r2SCAN meta-GGA gives YScZn3 [No. 12] an interband contribution to ε_2 at 0.5 eV of 38, an interband contribution to ε_2 at 0.75 eV of 51, an interband contribution to ε_2 at 1 eV of 53, an interband contribution to ε_2 at 1.25 eV of 53, an interband contribution to ε_2 at 1.5 eV of 34 and an interband contribution to ε_2 at 2 eV of 18.

r2SCAN meta-GGA gives MnNi3Zn2 [No. 123] an interband contribution to ε_2 at 3 eV of 9.6 and an interband contribution to ε_2 at 5 eV of 7.4.

r2SCAN meta-GGA gives Pd2ZnIn2 [No. 164] an interband contribution to ε_2 at 3 eV of 14 and an interband contribution to ε_2 at 5 eV of 5.8.

r2SCAN meta-GGA gives SrPd4As3 [P4/mmm] an interband contribution to ε_2 at 0.5 eV of 48, an interband contribution to ε_2 at 0.75 eV of 26, an interband contribution to ε_2 at 1 eV of 24, an interband contribution to ε_2 at 1.25 eV of 16, an interband contribution to ε_2 at 1.5 eV of 11 and an interband contribution to ε_2 at 2 eV of 15.

r2SCAN meta-GGA predicts that Hf2Ir [No. 227] has an interband contribution to ε_2 at 3 eV of 22 and an interband contribution to ε_2 at 5 eV of 13.

r2SCAN meta-GGA predicts that La2PtCu3Sn4 [P-4m2] has an interband contribution to ε_2 at 3 eV of 11 and an interband contribution to ε_2 at 5 eV of 8.6.

r2SCAN meta-GGA gives ScNi2In [No. 194] an interband contribution to ε_2 at 3 eV of 13 and an interband contribution to ε_2 at 5 eV of 6.5.

r2SCAN meta-GGA predicts that Mg2Au4ZnIn [R-3m] has an interband contribution to ε_2 at 3 eV of 4.3 and an interband contribution to ε_2 at 5 eV of 3.6.

r2SCAN meta-GGA gives BaNi2Cu [No. 166] an interband contribution to ε_2 at 0.5 eV of 20, an interband contribution to ε_2 at 0.75 eV of 21, an interband contribution to ε_2 at 1 eV of 14, an interband contribution to ε_2 at 1.25 eV of 14, an interband contribution to ε_2 at 1.5 eV of 20 and an interband contribution to ε_2 at 2 eV of 14.

r2SCAN meta-GGA predicts that Sc2RuAg3 [No. 123] has an interband contribution to ε_2 at 0.5 eV of 48, an interband contribution to ε_2 at 0.75 eV of 57, an interband contribution to ε_2 at 1 eV of 33, an interband contribution to ε_2 at 1.25 eV of 27, an interband contribution to ε_2 at 1.5 eV of 20 and an interband contribution to ε_2 at 2 eV of 14.

r2SCAN meta-GGA predicts that Ba2AgAu6Sn [No. 12] has an interband contribution to ε_2 at 3 eV of 6.2 and an interband contribution to ε_2 at 5 eV of 4.7.

r2SCAN meta-GGA predicts that Co2Pt3Zn [No. 123] has an interband contribution to ε_2 at 3 eV of 16 and an interband contribution to ε_2 at 5 eV of 6.4.

r2SCAN meta-GGA predicts that Cu2Al3 [No. 164] has an interband contribution to ε_2 at 0.5 eV of 9.0, an interband contribution to ε_2 at 0.75 eV of 13, an interband contribution to ε_2 at 1 eV of 31, an interband contribution to ε_2 at 1.25 eV of 29, an interband contribution to ε_2 at 1.5 eV of 32 and an interband contribution to ε_2 at 2 eV of 25.

r2SCAN meta-GGA predicts that MgAg2In2 [No. 59] has an interband contribution to ε_2 at 0.5 eV of 39, an interband contribution to ε_2 at 0.75 eV of 30, an interband contribution to ε_2 at 1 eV of 23, an interband contribution to ε_2 at 1.25 eV of 22, an interband contribution to ε_2 at 1.5 eV of 24 and an interband contribution to ε_2 at 2 eV of 24.

r2SCAN meta-GGA predicts that Sc8PTe3S3 [No. 166] has an interband contribution to ε_2 at 0.5 eV of 62, an interband contribution to ε_2 at 0.75 eV of 31, an interband contribution to ε_2 at 1 eV of 19, an interband contribution to ε_2 at 1.25 eV of 12, an interband contribution to ε_2 at 1.5 eV of 11 and an interband contribution to ε_2 at 2 eV of 11.

r2SCAN meta-GGA gives Ca2CuAu4Ga3 [No. 115] an interband contribution to ε_2 at 3 eV of 5.8 and an interband contribution to ε_2 at 5 eV of 6.1.